Calculated properties

Within HSE06-D3(BJ)//r2SCAN+rVV10, the reaction O-H* + HfCp2Cl2 → O-Hf(C5H5)2Cl* + HCl (HfCp2Cl2 = dichlorobis(cyclopentadienyl)hafnium) at a full inhibitor layer of acetic acid (bound by AcOH + OH* → C2H3O2* + H2O; 3.4 per nm²) on amorphous SiO2 with 4.1 OH per nm² (1.45 nm² cell) (remark: not checked against measurements; a spectator ligand has slipped on or left its metal; an unconfirmed saddle; one patch of a glass that a learned potential made; the slab has a lower form) is found to have an apparent activation energy relative to the separated reactants of 1.92 eV, a transition-state energy relative to the adsorbed state of 2.94 eV and a change in transition-state energy on inhibition, inhibited minus uninhibited, most favourable site on each surface of 2.39 eV.
The reaction O-[C3H9Si]* + MoO2Cl2 → O-MoO2Cl* + [C3H9Si]Cl at a full inhibitor layer of (diethylamino)trimethylsilane (bound by SiMe3(NEt2) + H* → SiC3H9* + C4H11N; 2.7 per nm²), less one molecule per cell, on a-Al<sub>2</sub>O<sub>3</sub> with an OH site density of 7.2 sites/nm² (1.11 nm² supercell) was studied in rev-vdW-DF2//r2SCAN+rVV10 (remark: not checked against measurements; one patch of a glass that a learned potential made; the slab has a lower form), where its apparent activation energy relative to the separated reactants equals 0.27 eV, its transition-state energy relative to the adsorbed state equals 1.23 eV, its reaction energy before product desorption, relative to the separated reactants equals -0.60 eV and its energy of the separated products relative to the separated reactants equals -0.21 eV.
Within HSE06-D3(BJ)//r2SCAN+rVV10, the reaction [C6H5N]H* + Ru(EtCp)2 → [C6H5N]Ru(EtCp)* + EtCpH (Ru(EtCp)2 = bis(ethylcyclopentadienyl)ruthenium) at a full inhibitor layer of aniline (bound by aniline + OH* → C6H6N* + H2O; 4.2 per nm²), less one molecule per cell, on a-HfO<sub>2</sub> with an OH site density of 6.7 sites/nm² (1.19 nm² supercell) (remark: not checked against measurements; one patch of a glass that a learned potential made) is found to have an apparent activation energy relative to the separated reactants of 2.26 eV, a transition-state energy relative to the adsorbed state of 3.13 eV, a reaction energy before product desorption, relative to the separated reactants of 1.74 eV and an energy of the separated products relative to the separated reactants of 1.94 eV.
Within HSE06-D3(BJ)//r2SCAN+rVV10, the reaction O-H* + SiMe3(NMe2) → O-SiMe3* + HNMe2 (first ligand exchange) on hydroxylated wurtzite ZnO(0001) with 5.6×10¹⁴ cm⁻² bridging OH groups (1.08 nm² surface cell) (remark: r2SCAN+rVV10 missed its lab check on barriers; a higher saddle may lie on the way; the polar slab has an unscreened field) is found to have a TS energy vs. separated reactants of -0.02 eV and a reverse barrier from the adsorbed products of 1.57 eV.
The reaction [C5H7O2]* + Ru(tmm)(CO)3 → [C5H7O2]Ru(tmm)(CO)2* + CO (Ru(tmm)(CO)3 = tricarbonyl(trimethylenemethane)ruthenium) at a full inhibitor layer of acetylacetone (enol) (bound by Hacac + OH* → C5H7O2* + H2O; 2.8 per nm²) on wurtzite CoO(0001) with 5.7 bridging OH per nm² (a model of native cobalt oxide) (1.40 nm² supercell) was studied in optB88-vdW//r2SCAN+rVV10 (remark: not checked against measurements; from a constrained structure, not a true saddle; other bonds change too; this method nearly closes the oxide's gap), where its apparent activation energy relative to the separated reactants equals 3.87 eV and its transition-state energy relative to the adsorbed state equals 4.62 eV.
The reaction [C4H9S]* + Zr(NMe2)4 → NMe2* + [C4H9S]Zr(NMe2)3 (Zr(NMe2)4 = tetrakis(dimethylamido)zirconium) at a full inhibitor layer of butanethiol (bound by BuSH → C4H9S* + ½ H2; 5.6 per nm²) on clean TiN(100) (1.78 nm² supercell) was studied in optB88-vdW//r2SCAN+rVV10 (remark: not checked against measurements; from a constrained structure, not a true saddle; the reference layer relaxed to a lower form), where its apparent activation energy relative to the separated reactants equals 5.81 eV and its transition-state energy relative to the adsorbed state equals 6.56 eV.
The reaction N-H* + Ru(tmm)(CO)3 → N-Ru(CO)3(tmm·H)* (Ru(tmm)(CO)3 = tricarbonyl(trimethylenemethane)ruthenium) at a full inhibitor layer of 2,2,6,6-tetramethyl-3,5-heptanedione (enol) (bound by Hthd + NH2* → C11H19O2* + NH3; 1.7 per nm²), less one molecule per cell, on amorphous Si<sub>3</sub>N<sub>4</sub> with 4.3 NH<sub>2</sub> and 4.3 NH per 100 Å² of surface (1.16 nm² supercell) was studied in r2SCAN+rVV10 (remark: not checked against measurements; from a constrained structure, not a true saddle; its edge-sharing tetrahedra may be unusually reactive; one patch of a glass that a learned potential made; the reference layer relaxed to a lower form; the slab has a lower form; the true top may be higher), where its apparent activation energy relative to the separated reactants equals 0.40 eV, its transition-state energy relative to the adsorbed state equals 1.17 eV and its change in transition-state energy on inhibition, inhibited minus uninhibited, most favourable site on each surface equals 0.02 eV.
Within optB88-vdW//r2SCAN+rVV10, the reaction AlMe2(OiPr) → AlMe(OiPr)* + Me* (AlMe2(OiPr) = isopropoxodimethylaluminium) at a full inhibitor layer of butanethiol (bound by BuSH → C4H9* + S* + ½ H2; 2.7 per nm²) on pristine W(110) (1.48 nm² supercell) (remark: not checked against measurements; from a constrained structure, not a true saddle; the inhibitors move aside, over an unknown barrier; the top may be a constrained point on the way into the layer) is found to have an apparent activation energy relative to the separated reactants of -0.39 eV and a change in transition-state energy on inhibition, inhibited minus uninhibited, most favourable site on each surface of 2.15 eV.
Within rev-vdW-DF2//r2SCAN+rVV10, the reaction Mo(PhEt)2 → C16H19Mo* + H* (by C-H scission; Mo(PhEt)2 = bis(ethylbenzene)molybdenum) at a full inhibitor layer of acetic acid (bound by AcOH → C2H3O* + O* + ½ H2; 3.9 per nm²) on pristine Mo(110) (1.54 nm² supercell) (remark: not checked against measurements) is found to have an apparent activation energy relative to the separated reactants of 1.75 eV, a change in transition-state energy on inhibition, inhibited minus uninhibited, most favourable site on each surface of 4.84 eV and a reaction energy before product desorption, relative to the separated reactants of 1.06 eV.
Within rev-vdW-DF2//r2SCAN+rVV10, the reaction HfCp(NMe2)3 → Hf(C5H5)(NMe2)2* + NMe2* (HfCp(NMe2)3 = (cyclopentadienyl)tris(dimethylamido)hafnium) at a full inhibitor layer of 1,3-dimethylimidazol-2-ylidene (bound by IMe → C5H7N2* + ½ H2; 3.4 per nm²), less one molecule per cell, on pristine Cu(111) (1.48 nm² supercell) (remark: not checked against measurements; the inhibitors move aside, over an unknown barrier) is found to have an apparent activation energy relative to the separated reactants of 2.17 eV, a transition-state energy relative to the adsorbed state of 2.94 eV, a change in transition-state energy on inhibition, inhibited minus uninhibited, most favourable site on each surface of 2.37 eV and a reaction energy before product desorption, relative to the separated reactants of 1.63 eV.
Within rev-vdW-DF2 on r2SCAN+rVV10 geometries, the reaction C=C + HF → C(F)-CH of one molecule with one C=C bond in a-C:H (36 at.% H, C<sub>96</sub>H<sub>54</sub>) (lowest obtained in a survey of bonds of the same type) (remark: barely checked against measurements; the glass is a bond-switching model; probably about 0.2 eV too low, to judge by coupled cluster on molecules) is found to have a transition state energy E<sub>TS</sub> (referenced to the free gas and pristine glass) of 0.55 eV.
Within r2SCAN+rVV10, the reaction Hf(OtBu)4 → Hf(OtBu)3* + OtBu* (Hf(OtBu)4 = tetrakis(tert-butoxo)hafnium) at a full inhibitor layer of ethanol (bound by EtOH → C2H5O* + ½ H2; 5.7 per nm²) on bare Ru(0001) (1.57 nm² cell) (remark: not checked against measurements; from a constrained structure, not a true saddle; the inhibitors move aside, over an unknown barrier) is found to have an apparent activation energy relative to the separated reactants of 2.72 eV, a transition-state energy relative to the adsorbed state of 3.59 eV and a change in transition-state energy on inhibition, inhibited minus uninhibited, most favourable site on each surface of 5.16 eV.
Within HSE06-D3(BJ)//r2SCAN+rVV10, the reaction O-H* + Ru(tmm)(CO)3 → O-Ru(CO)3(tmm·H)* (Ru(tmm)(CO)3 = tricarbonyl(trimethylenemethane)ruthenium) at a full inhibitor layer of butanethiol (bound by BuSH + OH* → C4H9S* + H2O; 3.0 per nm²), less one molecule per cell, on hydroxylated (-111) surface of monoclinic ZrO<sub>2</sub>, with 4.5 bridging OH groups per nm² (1.33 nm² supercell) (remark: not checked against measurements; an unconfirmed saddle) is found to have an apparent activation energy relative to the separated reactants of 0.59 eV, a transition-state energy relative to the adsorbed state of 1.64 eV and a change in transition-state energy on inhibition, inhibited minus uninhibited, most favourable site on each surface of 0.41 eV.
The reaction Si-OH + NH3 → Si-NH2 + H2O of one molecule with one Si-OH bond in amorphous SiO<sub>2</sub> with one OH group per six Si atoms (Si<sub>36</sub>O<sub>75</sub>H<sub>6</sub> model) (arithmetic mean across 3 typical bonds) was studied in r2SCAN+rVV10 (remark: barely checked against measurements; the glass is a bond-switching model; probably about 0.2 eV too low, to judge by coupled cluster on molecules), where its transition state energy E<sub>TS</sub> (referenced to the free gas and pristine glass) equals 1.23 eV and its energy barrier relative to the most stable pre-reaction complex at the bond equals 1.63 eV.
The reaction Si-CH3 + NH3 → Si-NH2 + CH4 of one molecule with one Si-CH3 bond in hydrogenated amorphous silicon carbide (SiC:H) with 42% H (modelled as Si40C44H60) (at one 1.85 Å bond picked for a low transition state, with the attacked Si bonded to 4 C, and the leaving C to 3 H and 1 Si at angles of 105°, 111° and 116° to the bond) was studied in rev-vdW-DF2 on r2SCAN+rVV10 geometries (remark: barely checked against measurements; the glass is a bond-switching model; probably about 0.2 eV too low, to judge by coupled cluster on molecules), where its transition state energy E<sub>TS</sub> (referenced to the free gas and pristine glass) equals 1.76 eV and its energy barrier relative to the most stable pre-reaction complex at the bond equals 1.87 eV.
The reaction [C2H3O2]* + HfCl4 → Cl* + [C2H3O2]HfCl3* at a full inhibitor layer of acetic acid (bound by AcOH + OH* → C2H3O2* + H2O; 4.1 per nm²), less one molecule per cell, on a-TiO<sub>2</sub> with an OH site density of 4.1 sites/nm² (1.46 nm² supercell) was studied in r2SCAN+rVV10 (remark: not checked against measurements; one patch of a glass that a learned potential made), where its apparent activation energy relative to the separated reactants equals -0.34 eV, its transition-state energy relative to the adsorbed state equals 0.85 eV and its reaction energy before product desorption, relative to the separated reactants equals -1.39 eV.
Within rev-vdW-DF2 on r2SCAN+rVV10 geometries, the reaction Si-Si + NH3 → Si-NH2 + H-Si of one molecule with one Si-Si bond in silicon (amorphous, hydrogenated, 10 at.% H, cell formula H<sub>12</sub>Si<sub>108</sub>) (single site chosen for low TS energy: bond length 2.49 Å, attacked Si bound to 4 Si, leaving Si bound to 4 Si at 82°, 111° and 132° to the reacting bond) (remark: barely checked against measurements; a learned potential made the glass; some cells of the glass have a lower form; probably about 0.2 eV too low, to judge by coupled cluster on molecules; the highest of 2 saddles) is found to have a transition state energy E<sub>TS</sub> (referenced to the free gas and pristine glass) of 0.63 eV.
Within r2SCAN+rVV10, the reaction Si-O + HCl → Si-Cl + H-O of one molecule with one Si-O bond in organosilicate glass (SiCOH) with one methyl group to each Si (modelled as Si22C22O33H66) (at one 1.63 Å bond picked as typical, with the attacked Si bonded to 3 O and 1 C, and the leaving O to 2 Si at an angle of 133° to the bond) (remark: barely checked against measurements; the glass is a bond-switching model; probably about 0.2 eV too low, to judge by coupled cluster on molecules) is found to have a transition state energy E<sub>TS</sub> (referenced to the free gas and pristine glass) of 1.21 eV and an energy barrier relative to the most stable pre-reaction complex at the bond of 1.26 eV.
Within rev-vdW-DF2//r2SCAN+rVV10, the reaction [C4H9S]* + MoO2Cl2 → Cl* + [C4H9S]MoO2Cl at a full inhibitor layer of butanethiol (bound by BuSH + OH* → C4H9S* + H2O; 4.1 per nm²), less one molecule per cell, on amorphous WO<sub>3</sub> with 4.1 × 10¹⁴ OH/cm² (model of W native oxide) (1.46 nm² supercell) (remark: not checked against measurements; from a constrained structure, not a true saddle; one patch of a glass that a learned potential made) is found to have an apparent activation energy relative to the separated reactants of 0.41 eV and a transition-state energy relative to the adsorbed state of 1.15 eV.
The reaction [C2H3O2]* + Hf(NMe2)4 → NMe2* + [C2H3O2]Hf(NMe2)3* (Hf(NMe2)4 = tetrakis(dimethylamido)hafnium) at a full inhibitor layer of acetic acid (bound by AcOH + OH* → C2H3O2* + H2O; 4.1 per nm²) on OH-terminated a-MoO<sub>3</sub> (4.1 OH/nm²) as a model for molybdenum native oxide (1.46 nm² supercell) was studied in HSE06-D3(BJ)//r2SCAN+rVV10 (remark: not checked against measurements; a lower path may exist; a structure isn't fully relaxed; from a constrained structure, not a true saddle; one patch of a glass that a learned potential made; the reference layer relaxed to a lower form), where its apparent activation energy relative to the separated reactants equals -0.75 eV.
The reaction Si-H* + SiH3Cl → Si-Cl* + SiH4 on H-terminated Si(100)-(2×1), one H per surface dimer atom (1.18 nm² supercell) was studied in ωB97M-V//r2SCAN+rVV10 with a CCSD(T) cluster correction (remark: r2SCAN+rVV10 missed its lab check on barriers), where its apparent activation energy relative to the separated reactants equals 1.62 eV.